Calculations on tetragonal SrZn2Ge2 (No. 139) with r2SCAN meta-GGA yield a mean atomic volume of 20.3 Å³/atom.

With r2SCAN meta-GGA, we obtain for tetragonal SmPd2As2 (No. 139) (remark: metallic, and in good metals electrons carry most of the heat) a bulk/shear modulus ratio of 3.42, a longitudinal sound velocity of 4.23 km/s, a transverse wave speed cT of 1.94 km/s, a Debye-averaged speed of sound of 2.19 km/s, a θD of 245 K and a κL,min of 0.64 W m⁻¹ K⁻¹.

Calculations on tetragonal LiYCl4 (No. 88) with HSE06 hybrid DFT yield a calculated minimum direct energy gap of 5.97 eV and a calculated band gap with SOC of 5.94 eV.

Calculations on La2RuPt (P4/mmm) with r2SCAN meta-GGA (remark: metallic, and in good metals electrons carry most of the heat) yield a bulk/shear modulus ratio of 4.30, a longitudinal sound velocity of 3.50 km/s, a transverse wave speed cT of 1.48 km/s, a Debye-averaged speed of sound of 1.67 km/s, a θD of 174 K and a κL,min of 0.44 W m⁻¹ K⁻¹.

Calculations on tetragonal NiCuBi (No. 129) with r2SCAN meta-GGA yield a nickel 3d density of states at the Fermi energy per eV per nickel atom of 0.93, a copper 3d density of states at the Fermi energy per eV per copper atom of 0.12, a bismuth 6s density of states at the Fermi energy per eV per bismuth atom of 0.037 and a bismuth 6p density of states at the Fermi energy per eV per bismuth atom of 0.51.

With r2SCAN+rVV10, we obtain for cubic Rb3Tm2Cu4Br13 (No. 201) an average Bader volume of Rb of 29.8 Å^3, an average Bader volume of Tm of 14.6 Å^3, an average Bader volume of Cu of 15.4 Å^3 and an average Bader volume of Br of 35.8 Å^3.

With r2SCAN meta-GGA, we obtain for orthorhombic La2Ni2Ga3Sn (No. 65) a reflectivity for light of wavelength 450 nm of 43 %, a reflectivity for light of wavelength 550 nm of 47 %, a reflectivity for light of wavelength 633 nm of 48 % and a reflectivity for light of wavelength 650 nm of 50 %.

With r2SCAN meta-GGA, we obtain for monoclinic CaY2HfP4 (No. 10) (remark: metallic, and in good metals electrons carry most of the heat) a bulk/shear modulus ratio of 1.43, a longitudinal sound velocity of 5.96 km/s, a transverse wave speed cT of 3.58 km/s, a Debye-averaged speed of sound of 3.96 km/s, a θD of 423 K and a κL,min of 0.94 W m⁻¹ K⁻¹.

With r2SCAN+rVV10, we obtain for orthorhombic Cd2ZnSe3 (No. 44) a stiffness coefficient c11 of 85.7 GPa, a stiffness coefficient c12 of 34.2 GPa, a stiffness coefficient c13 of 50.1 GPa, a stiffness coefficient c22 of 90.1 GPa, a stiffness coefficient c23 of 52.2 GPa and a stiffness coefficient c33 of 73.7 GPa.

Calculations on orthorhombic LaMgGe2 (No. 62) with r2SCAN meta-GGA yield a closest Ge–Ge contact distance of 2.59 Å, a nearest-neighbour bond length d(Mg–Ge) of 2.70 Å and a nearest-neighbour bond length d(La–Ge) of 3.17 Å.

Calculations on NaCuZn2Cl6 (C2/c) with r2SCAN+rVV10 yield a me* at 27° from the ab-plane normal of 0.37 mₑ and an electron mass transverse to that direction of 0.46 mₑ.

Calculations on monoclinic CrV2(PO4)3 (No. 15) with r2SCAN+U yield an average Bader volume of Cr of 8.9 Å^3, an average Bader volume of V of 7.8 Å^3, an average Bader volume of P of 2.8 Å^3 and an average Bader volume of O of 14.7 Å^3.

With r2SCAN+rVV10, we obtain for monoclinic Co2PdSe6 (No. 12) an abs. cross section per particle volume (small sphere in water, 400–700 nm) of 15 μm²/μm³ and an abs. cross section per particle volume (small sphere in water, 700–1350 nm) of 5.4 μm²/μm³.

Calculations on NiCr3(PO4)6 (P1) with HSE06 hybrid DFT yield a calculated VBM–CBM gap of 0.64 eV.

Calculations on Y2NiCoO6 (P21/c) with r2SCAN+U yield a stiffness coefficient c44 of 113 GPa, a stiffness coefficient c55 of 83.7 GPa, a stiffness coefficient c66 of 73.3 GPa, a stiffness coefficient c15 of -5.4 GPa, a stiffness coefficient c25 of -2.2 GPa and a stiffness coefficient c35 of 11.4 GPa.

With r2SCAN meta-GGA, we obtain for hexagonal Hf6FeZn2 (No. 189) a ΔEf of -0.10 eV per atom.